First-principles data

Task: estimate the HSE06-D3(BJ)//r2SCAN+rVV10 result for the reaction O-[C3H9Si]* + Hf(NMe2)4 → O-Hf(NMe2)3* + [C3H9Si]NMe2 (Hf(NMe2)4 = tetrakis(dimethylamido)hafnium) at a full inhibitor layer of (dimethylamino)trimethylsilane (bound by SiMe3(NMe2) + H* → SiC3H9* + C2H7N; 3.4 per nm²) on amorphous InGaZnO$_4$ with 6.9 OH/nm² (supercell area of 1.16 nm²) (remark: not checked against measurements; from a constrained structure, not a true saddle; one patch of a glass that a learned potential made; the slab has a lower form).
Answer: transition-state energy (relative to the separated reactants) 2.28 eV and activation barrier (from the adsorbed state) 2.96 eV

Q: What does r2SCAN+rVV10 give for a substrate-free ZrO$_2$ film 5 cation layers thick, cut parallel to the (111) plane of the monoclinic P21/c crystal (each face with 2 O exchanged for NH per 49 Å²) (remark: not checked against measurements)?
A: The spacing between cation layers 1 and 2 (counted from the surface, mean of both faces) is 2.798 Å and the spacing between cation layers 2 and 3 (counted from the surface, mean of both faces) is 2.841 Å.

Q: What does r2SCAN meta-GGA give for an In atom (neighbours O at 2.02, 2.04, 2.08 and 2.14 Å; nearest metal In at 3.33 Å; 2.19 Å from the defect) at an O vacancy (charge +2; the missing O was bonded to 4 In; nearest metals In at 2.1 Å, In at 2.2 Å, In at 2.9 Å, In at 3.0 Å and In at 3.9 Å) in amorphous In$_2$O$_3$ (remark: such values missed their lab check, which had only other elements; a learned potential made the glass)?
A: The quadrupole coupling C_Q of ¹¹⁵In is 298 MHz and the field-gradient asymmetry η is 0.59.

Task: estimate the optB88-vdW//rev-vdW-DF2 result for Al(acac)Cl2* → AlCl2* + acac* on the Al/Sc-terminated Al3Sc(111) surface (acac: acetylacetonate) (remark: the same calculation in rev-vdW-DF2 missed its lab check).
Answer: activation barrier from the adsorbed reactant 0.75 eV and energy of the transition state relative to the gas-phase reactant -1.29 eV

Q: What does rev-vdW-DF2 give for the reaction Ni(tmeda)Cl* → Ni(tmeda)* + Cl* on Si-terminated NiSi2(111) (tmeda: tetramethylethylenediamine) (remark: the barrier may be far too high, as the path may not begin at the reactant's lowest pose)?
A: The Ni-Cl distance in the transition state (breaking bond) is 3.42 Å, the magnitude of the transition state's imaginary frequency (rigid slab) is 7 cm-1, the net Bader charge on the adsorbate in the transition state is -0.57 e and the zero-point correction to the forward barrier is -0.05 eV.

Task: estimate the B2GP-PLYP-D3(BJ)//ωB97X-D3(BJ) result for the reaction InCl$_2$(NiPr$_2$)(g) + e⁻ → InCl(NiPr$_2$)⁺(g) + Cl⁻(g) + e⁻ (remark: not checked against measurements).
Answer: thermochemical threshold energy at 0 K 6.88 eV

Q: What does ωB97M-V//ωB97X-D3(BJ) give for the prereaction complex for the insertion AlCl3(g) + SiF2(g) → Al(SiClF2)Cl2(g) (singlet state) (remark: not checked against measurements)?
A: The enthalpy at 298 K relative to the separated reactants is -84.8 kJ/mol.

Task: estimate the r2SCAN + T-matrix and Boltzmann transport result for a substitutional niobium impurity at the aluminum site in corundum (aluminum oxide) (1×10²⁰ cm⁻³ of defects in the +2 charge state, neglecting phonon-carrier scattering) (remark: this method missed its lab check on dopants that give free carriers).
Answer: mean phonon-defect scattering rate from the mass change alone (2 THz) 0.53 ns⁻¹, mean phonon-defect scattering rate from the mass change alone (3 THz) 4.0 ns⁻¹, mean phonon-defect scattering rate from the mass change alone (4 THz) 25 ns⁻¹, mean phonon-defect scattering rate from the mass change alone (6 THz) 210 ns⁻¹, mean phonon-defect scattering rate from the mass change alone (8 THz) 84 ns⁻¹ and mean phonon-defect scattering rate from the mass change alone (12 THz) 42 ns⁻¹